Within PBEsol, MgLa3Y2 [P4/mmm] is found to have a unit cell dimension a of 3.623 Å, a length of lattice vector c of 14.57 Å, a theoretical density of 5.373 g/cm³, an average distance from each atom to its closest neighbor of 3.495 Å and a minimum interatomic distance of 3.419 Å. Cu3TaSSe3 [R3m] was studied in BEEF-vdW, where its CBM effective mass equals 1.18 m0. an In3BAs2Sb2(010) slab [Cm] (6.3 Å film) was studied in HISS+SOC, where its calculated band-gap energy equals 0.78 eV. Heusler TiCo2Al [Fm-3m] was studied in r²SCAN+rVV10 (remark: doubtful: the average over energy may be far from the value at the Fermi level itself, and can even change the other way), where its spin polarisation in the vicinity of the Fermi level equals 85.88 %.